Simulation summary

At the HSE06-D3//r²SCAN+rVV10 level, SiMe3(NMe2) adsorbed on bare Ge(100), with buckled dimers (p(2×2)) (0.78 intact molecules per nm²) (remark: the same calculation in r2SCAN+rVV10 missed its lab check) shows an adsorption energy E_ads (negative = exothermic) of -1.54 eV.